[LAK on r2SCAN geometries] amorphous InGaZnO₄ (a-InGaZnO₄), O atom (bonded to 2 In and 1 Ga; to 2 In and 2 Ga without the defect; 3.56 Å from the defect) at an O vacancy (charge +2; the missing O was bonded to 1 In, 2 Ga and 1 Zn; nearest metals In at 2.3 Å, Zn at 2.3 Å, Ga at 2.4 Å, Ga at 2.7 Å and Ga at 2.9 Å) (remark: such values missed their lab check; a learned potential made the glass; includes a lasting rearrangement of the glass): C_Q(¹⁷O) = 3.72 MHz
[r2SCAN meta-GGA] quartz (SiO₂) (space group P3₂21), Si vacancy complexed with the O vacancy (V(Si)–V(O)), net spin moment: 0 μB for charge 0, 1 μB for charge -1, metastable defect configuration for charge -1: mass-weighted displacement ΔQ between charge states 0 and -1 = 8.31 amu^½ Å, ΔR_max between charge states 0 and -1 = 0.98 angstrom